With harmonic transition-state theory on r2SCAN+rVV10//rev-vdW-DF2, we obtain for the dissociation of adsorbed CH2 into adsorbed CH and H on the Al/Sc-terminated Al3Sc(111) surface (remark: the same calculation in rev-vdW-DF2 missed its lab check on barriers) a log10 of the rate constant of the forward reaction in s⁻¹ at 200 °C of 0.0, a log10 of the rate constant of the forward reaction in s⁻¹ at 300 °C of 2.3, a log10 of the rate constant of the forward reaction in s⁻¹ at 400 °C of 4.0 and a base-10 logarithm of the per-site reverse rate constant in s⁻¹ at 300 °C and unit coverages of 4.6.
With harmonic transition-state theory on optB88-vdW//rev-vdW-DF2, we obtain for the reaction Ir(cod)* → Ir* + cod* on Ir(211) (cod: 1,5-cyclooctadiene) (remark: the same calculation in rev-vdW-DF2 missed its lab check on barriers; only an estimate, as no saddle converged) a log10 of the rate constant of the forward reaction in s⁻¹ at 200 °C of -0.2, a log10 of the rate constant of the forward reaction in s⁻¹ at 300 °C of 2.1, a log10 of the rate constant of the forward reaction in s⁻¹ at 400 °C of 3.7 and a base-10 logarithm of the per-site reverse rate constant in s⁻¹ at 300 °C and unit coverages of 3.8.
Calculations on the reaction SiH(CH3)2* → Si(CH3)2* + H* on Mo(110) with harmonic transition-state theory on optB88-vdW//rev-vdW-DF2 (remark: the same calculation in rev-vdW-DF2 missed its lab check on barriers) yield a log10 of the rate constant of the forward reaction in s⁻¹ at 200 °C of 12.2, a log10 of the rate constant of the forward reaction in s⁻¹ at 300 °C of 12.4, a log10 of the rate constant of the forward reaction in s⁻¹ at 400 °C of 12.6 and a base-10 logarithm of the per-site reverse rate constant in s⁻¹ at 300 °C and unit coverages of 10.9.
With harmonic transition-state theory on optB88-vdW//rev-vdW-DF2, we obtain for the reaction Ru(CH3)Cl(CO)3* + H* → RuCl(CO)3* + CH4* on Ru(0001) (remark: the same calculation in rev-vdW-DF2 missed its lab check on barriers; a much lower path may exist) a log10 of the site-normalized forward rate constant in s⁻¹ at unit coverages, 200 °C of -0.3, a log10 of the site-normalized forward rate constant in s⁻¹ at unit coverages, 300 °C of 2.1, a log10 of the site-normalized forward rate constant in s⁻¹ at unit coverages, 400 °C of 3.8 and a base-10 logarithm of the per-site reverse rate constant in s⁻¹ at 300 °C and unit coverages of -3.0.
Calculations on the reaction CH3CCHC(CH2)O* → CH3CCHCCH2* + O* on Al/Co-terminated CoAl(110) with harmonic transition-state theory on RPBE//rev-vdW-DF2 yield a log10 of the rate constant of the forward reaction in s⁻¹ at 200 °C of 7.6, a log10 of the rate constant of the forward reaction in s⁻¹ at 300 °C of 8.6, a log10 of the rate constant of the forward reaction in s⁻¹ at 400 °C of 9.3 and a base-10 logarithm of the per-site reverse rate constant in s⁻¹ at 300 °C and unit coverages of 1.7.
With harmonic transition-state theory on optB88-vdW//rev-vdW-DF2, we obtain for the dissociation of adsorbed HCN into adsorbed CH and N on the Al/Ir-terminated IrAl(110) surface (remark: the same calculation in rev-vdW-DF2 missed its lab check on barriers) a log10 of the rate constant of the forward reaction in s⁻¹ at 200 °C of -0.6, a log10 of the rate constant of the forward reaction in s⁻¹ at 300 °C of 1.7, a log10 of the rate constant of the forward reaction in s⁻¹ at 400 °C of 3.4, a base-10 logarithm of the per-site reverse rate constant in s⁻¹ at 300 °C and unit coverages of 3.8 and a log10 of the reactive sticking coefficient at 300 °C of -5.9.
Calculations on the reaction CH2NCH2* → CH2NCH* + H* on Mo/Si-terminated tetragonal MoSi2(110) with harmonic transition-state theory on optB88-vdW//rev-vdW-DF2 (remark: the same calculation in rev-vdW-DF2 missed its lab check on barriers) yield a log10 of the rate constant of the forward reaction in s⁻¹ at 200 °C of 8.3, a log10 of the rate constant of the forward reaction in s⁻¹ at 300 °C of 9.2, a log10 of the rate constant of the forward reaction in s⁻¹ at 400 °C of 9.8 and a base-10 logarithm of the per-site reverse rate constant in s⁻¹ at 300 °C and unit coverages of 8.7.
With harmonic transition-state theory on RPBE//rev-vdW-DF2, we obtain for the reaction TiNF* + H* → TiN* + HF* on N/Ti-terminated TiN(100) (remark: freeing the products takes more than this barrier; a reactant or product has no intact minimum) a log10 of the site-normalized forward rate constant in s⁻¹ at unit coverages, 200 °C of -7.1, a log10 of the site-normalized forward rate constant in s⁻¹ at unit coverages, 300 °C of -3.6 and a log10 of the site-normalized forward rate constant in s⁻¹ at unit coverages, 400 °C of -1.1.
Calculations on scission of chemisorbed SiH2I into adsorbed SiH2 and adsorbed I on CsCl-type RuSi(110) with Ru/Si termination with harmonic transition-state theory on rev-vdW-DF2 (remark: this method missed its lab check on barriers; no saddle was found on the path) yield a log10 of the rate constant of the forward reaction in s⁻¹ at 200 °C of 12.9, a log10 of the rate constant of the forward reaction in s⁻¹ at 300 °C of 13.0, a log10 of the rate constant of the forward reaction in s⁻¹ at 400 °C of 13.0 and a base-10 logarithm of the per-site reverse rate constant in s⁻¹ at 300 °C and unit coverages of 11.8.
With harmonic transition-state theory on optB88-vdW//rev-vdW-DF2, we obtain for the reaction Rh(EtCp)* + H* → Rh* + EtCpH* on Rh(211) (EtCpH: 1-ethylcyclopentadiene) (remark: the same calculation in rev-vdW-DF2 missed its lab check on barriers; the saddle is only one stage's, and another may be higher; DFT didn't follow the whole path; the saddle is mainly another motion than the bond's breaking) a log10 of the site-normalized forward rate constant in s⁻¹ at unit coverages, 200 °C of -0.4, a log10 of the site-normalized forward rate constant in s⁻¹ at unit coverages, 300 °C of 1.8, a log10 of the site-normalized forward rate constant in s⁻¹ at unit coverages, 400 °C of 3.3 and a base-10 logarithm of the per-site reverse rate constant in s⁻¹ at 300 °C and unit coverages of 6.1.
Calculations on the reaction Al(N(CH3)2)2* + NiCl2* → Al(N(CH3)2)2Cl* + NiCl* on Al/Ni-terminated NiAl(110) with harmonic transition-state theory on RPBE//rev-vdW-DF2 (remark: a lower minimum lies just before the saddle) yield a log10 of the site-normalized forward rate constant in s⁻¹ at unit coverages, 200 °C of 13.0, a log10 of the site-normalized forward rate constant in s⁻¹ at unit coverages, 300 °C of 13.1 and a log10 of the site-normalized forward rate constant in s⁻¹ at unit coverages, 400 °C of 12.9.
Calculations on the H-transfer step from adsorbed CH3CHCH3 to the W(110) surface, CH3CHCH3* → CH3CCH3* + H* with harmonic transition-state theory on RPBE//rev-vdW-DF2 yield a log10 of the rate constant of the forward reaction in s⁻¹ at 200 °C of 8.3, a log10 of the rate constant of the forward reaction in s⁻¹ at 300 °C of 9.1, a log10 of the rate constant of the forward reaction in s⁻¹ at 400 °C of 9.7 and a base-10 logarithm of the per-site reverse rate constant in s⁻¹ at 300 °C and unit coverages of 5.8.
Calculations on decomposition of adsorbed CH3OH to adsorbed CH3 and adsorbed OH on Co/Si-terminated CoSi(100) with harmonic transition-state theory on r2SCAN+rVV10//rev-vdW-DF2 (remark: the same calculation in rev-vdW-DF2 missed its lab check on barriers; the energy of spin polarization is rev-vdW-DF2's; the slab's lower magnetic state isn't used) yield a log10 of the rate constant of the forward reaction in s⁻¹ at 200 °C of -2.2, a log10 of the rate constant of the forward reaction in s⁻¹ at 300 °C of 0.6, a log10 of the rate constant of the forward reaction in s⁻¹ at 400 °C of 2.6, a base-10 logarithm of the per-site reverse rate constant in s⁻¹ at 300 °C and unit coverages of -9.9 and a log10 of the reactive sticking coefficient at 300 °C of -7.4.
With harmonic transition-state theory on r2SCAN+rVV10//rev-vdW-DF2, we obtain for the reaction RhF* → Rh* + F* on Si-terminated MnP-type RhSi(011) (axes b < a < c) (remark: the same calculation in rev-vdW-DF2 missed its lab check on barriers; a bond is so stretched that an adsorbate may be little more than its pieces) a log10 of the rate constant of the forward reaction in s⁻¹ at 200 °C of 9.4, a log10 of the rate constant of the forward reaction in s⁻¹ at 300 °C of 9.9 and a log10 of the rate constant of the forward reaction in s⁻¹ at 400 °C of 10.3.
With harmonic transition-state theory on optB88-vdW//rev-vdW-DF2, we obtain for TiF3_ad → TiF2_ad + F_ad on TiSi2(021) (C49 phase, Si termination, axes b > c > a) (remark: the same calculation in rev-vdW-DF2 missed its lab check on barriers; the surface itself rearranges) a log10 of the rate constant of the forward reaction in s⁻¹ at 200 °C of 5.2, a log10 of the rate constant of the forward reaction in s⁻¹ at 300 °C of 6.6, a log10 of the rate constant of the forward reaction in s⁻¹ at 400 °C of 7.5 and a base-10 logarithm of the per-site reverse rate constant in s⁻¹ at 300 °C and unit coverages of 8.6.
With harmonic transition-state theory on optB88-vdW//rev-vdW-DF2, we obtain for the dissociation of adsorbed cyclo[CH(SiI)CHCHCHCH] into adsorbed Cp and SiI on Si-terminated IrSi(011) (lattice parameters b < a < c) (remark: the same calculation in rev-vdW-DF2 missed its lab check on barriers; no saddle, as the path falls straight to the products; further bonds break past the saddle) a log10 of the rate constant of the forward reaction in s⁻¹ at 200 °C of 9.4, a log10 of the rate constant of the forward reaction in s⁻¹ at 300 °C of 10.1 and a log10 of the rate constant of the forward reaction in s⁻¹ at 400 °C of 10.7.
Calculations on the reaction Al(CH3)Cl2* → AlCl2* + CH3* on Al/Rh-terminated RhAl(110) with harmonic transition-state theory on optB88-vdW//rev-vdW-DF2 (remark: the same calculation in rev-vdW-DF2 missed its lab check on barriers) yield a log10 of the rate constant of the forward reaction in s⁻¹ at 200 °C of 8.6, a log10 of the rate constant of the forward reaction in s⁻¹ at 300 °C of 9.2, a log10 of the rate constant of the forward reaction in s⁻¹ at 400 °C of 9.5, a base-10 logarithm of the per-site reverse rate constant in s⁻¹ at 300 °C and unit coverages of 10.5 and a log10 of the reactive sticking coefficient at 300 °C of 0.0.
Calculations on the reaction SiI* → I* + Si* on Ni/Si-terminated NiSi(010) (axes b < a < c) with harmonic transition-state theory on r2SCAN+rVV10//rev-vdW-DF2 (remark: the same calculation in rev-vdW-DF2 missed its lab check on barriers; the saddle is mainly another motion than the bond's breaking) yield a log10 of the rate constant of the forward reaction in s⁻¹ at 200 °C of 8.6, a log10 of the rate constant of the forward reaction in s⁻¹ at 300 °C of 9.3, a log10 of the rate constant of the forward reaction in s⁻¹ at 400 °C of 9.8 and a base-10 logarithm of the per-site reverse rate constant in s⁻¹ at 300 °C and unit coverages of 6.9.
Calculations on MoOCl3* dissociation to MoCl3* and O* on the Mo/N termination of β-Mo2N(001) with harmonic transition-state theory on optB88-vdW//rev-vdW-DF2 (remark: the same calculation in rev-vdW-DF2 missed its lab check on barriers; it probably has a faster way to split) yield a log10 of the rate constant of the forward reaction in s⁻¹ at 200 °C of -4.0, a log10 of the rate constant of the forward reaction in s⁻¹ at 300 °C of -0.8, a log10 of the rate constant of the forward reaction in s⁻¹ at 400 °C of 1.4, a base-10 logarithm of the per-site reverse rate constant in s⁻¹ at 300 °C and unit coverages of 6.2 and a log10 of the reactive sticking coefficient at 300 °C of 0.0.
Calculations on the elementary step Al(C2H5)2(CH3O)* + * → Al(C2H5)(CH3O)* + C2H5* on Al-terminated Al3Ta(110) with harmonic transition-state theory on optB88-vdW//rev-vdW-DF2 (remark: the same calculation in rev-vdW-DF2 missed its lab check on barriers; an earlier saddle may be higher; no saddle, and the path may rise further) yield a log10 of the rate constant of the forward reaction in s⁻¹ at 200 °C of 12.5, a log10 of the rate constant of the forward reaction in s⁻¹ at 300 °C of 12.9, a log10 of the rate constant of the forward reaction in s⁻¹ at 400 °C of 13.1, a base-10 logarithm of the per-site reverse rate constant in s⁻¹ at 300 °C and unit coverages of 13.1 and a log10 of the reactive sticking coefficient at 300 °C of 0.0.
Calculations on the splitting of cyclo[CCH2CHCHCHCHCHCH] into cyclo[CCH2CCHCHCHCHCH] and atomic hydrogen on silicon-terminated PtSi(011) (all species adsorbed, axes b < a < c) with harmonic transition-state theory on optB88-vdW//rev-vdW-DF2 (remark: the same calculation in rev-vdW-DF2 missed its lab check on barriers) yield a log10 of the rate constant of the forward reaction in s⁻¹ at 200 °C of -2.6, a log10 of the rate constant of the forward reaction in s⁻¹ at 300 °C of 0.2, a log10 of the rate constant of the forward reaction in s⁻¹ at 400 °C of 2.1 and a base-10 logarithm of the per-site reverse rate constant in s⁻¹ at 300 °C and unit coverages of 2.1.
With harmonic transition-state theory on RPBE//rev-vdW-DF2, we obtain for the reaction Al(CH3CH(CH2)CH3)3* → Al(CH3CH(CH2)CH3)2* + CH3CH(CH2)CH3* on Al-terminated θ-CuAl2(001) precovered with 15.9 Al per nm² (1.83 nm² cell) (remark: the surface itself rearranges; a bond is so stretched that an adsorbate may be little more than its pieces; an adsorbed state may be short-lived; no saddle was found on the path; may be too fast, as any rise to the separated fragments isn't counted; the reactant is unbound in this method, so this means little) a log10 of the rate constant of the forward reaction in s⁻¹ at 200 °C of 13.0, a log10 of the rate constant of the forward reaction in s⁻¹ at 300 °C of 13.1 and a log10 of the rate constant of the forward reaction in s⁻¹ at 400 °C of 13.1.
With harmonic transition-state theory on RPBE//rev-vdW-DF2, we obtain for the reaction SiH4* + F* → SiH3* + HF* on Si-terminated tetragonal WSi2(112) a log10 of the site-normalized forward rate constant in s⁻¹ at unit coverages, 200 °C of -9.9, a log10 of the site-normalized forward rate constant in s⁻¹ at unit coverages, 300 °C of -6.2, a log10 of the site-normalized forward rate constant in s⁻¹ at unit coverages, 400 °C of -3.6 and a base-10 logarithm of the per-site reverse rate constant in s⁻¹ at 300 °C and unit coverages of 1.3.
With harmonic transition-state theory on RPBE//rev-vdW-DF2, we obtain for the reaction CH3CH(CH2)NC(CH3)O* → CH3CH(CH)NC(CH3)O* + H* on Co(0001) a log10 of the rate constant of the forward reaction in s⁻¹ at 200 °C of 9.0, a log10 of the rate constant of the forward reaction in s⁻¹ at 300 °C of 9.7, a log10 of the rate constant of the forward reaction in s⁻¹ at 400 °C of 10.3 and a base-10 logarithm of the per-site reverse rate constant in s⁻¹ at 300 °C and unit coverages of 7.6.